First-principles data

r²SCAN with a full core hole gives an O atom (neighbours Ga at 1.86 Å (which has 4 O), Ga at 1.86 Å (5 O), Zn at 1.93 Å (4 O)) in amorphous InGaZnO<sub>4</sub> cooled from the melt at 3 K/ps (undefected host, quenched structure no. 6, broadening width 1 eV, energies corrected to reproduce the experimental peak in ZnO) (remark: such values missed their lab check; a learned potential made the glass) an O K-edge absorption threshold (taken at a cross-section of 0.25 Mb) of 532.77 eV, an O K-edge XAS centroid (528–548 eV) of 538.96 eV, an O K-edge XAS peak position (1st of 2 peaks) of 535.5 eV and a position of the 2nd of 2 oxygen K-edge absorption peaks of 542.4 eV.